Simulation summary

Q: What does TASK give for an O dangling bond backed by one Si near the amorphous SiO₂/monolayer MoS₂ interface (0.5 Å into the amorphous SiO2 from interface 1) (remark: one site in one model; includes a wider rearrangement of the stack; not converged with the cell's size; the same calculation in HSE06 missed its lab check)?
A: The effective correlation energy U_eff at charge state 0 is -0.26 eV.

Task: estimate the ωB97M-V//ωB97X-D3(BJ) result for the CF₃CH₂⁻ + I dissociation channel of electron attachment to an isolated CF₃CH₂I molecule (parent molecule: 1,1,1-trifluoro-2-iodoethane) (remark: not checked against measurements).
Answer: thermochemical threshold at 0 K 0.78 eV

Task: estimate the optB88-vdW//rev-vdW-DF2 result for cleavage of iodine from surface-bound SiF₂I, with SiF₂ and I both staying adsorbed, on TaSi₂(10-12) terminated by silicon (remark: the same calculation in rev-vdW-DF2 missed its lab check).
Answer: activation energy (Ea) relative to the adsorbed reactant state 0.15 eV

Q: What does transition-state theory on HSE06-D3(BJ)//r2SCAN+rVV10 give for the reaction O-H* + O-HfCl3* → (O)2HfCl2* + HCl (later ligand exchange; following O-H* + HfCl4 → O-HfCl3* + HCl; the grafted Hf is bonded to one O and one OH of the surface) on OH/H-terminated Si(100)-(2×1), one of each per dimer, with all OH groups on the same side of the dimer row (1.18 nm² cell) (remark: r2SCAN+rVV10 missed its lab check on barriers; the products lie above the transition state)?
A: The log10 of k in 1/s for the activated step at a temperature of 100 °C is 4.8, the log10 of k in 1/s for the activated step at a temperature of 200 °C is 6.4, the log10 of k in 1/s for the activated step at a temperature of 300 °C is 7.4 and the log10 of k in 1/s for the activated step at a temperature of 400 °C is 8.2.